{"formula": "AgPF4", "sg": "P4/mmm", "xc": "DD-RSH-CAM", "calculated E_g [eV]": 4.18}